Computed values

HfV3Pt4 (I4mm) by OFR2 (remark: doubtful: the cell and its end members may not have kept one structure) -> energy of mixing ΔE_mix (reference states: HfPt and VPt, both in space group P4/nmm) 36.59 meV/atom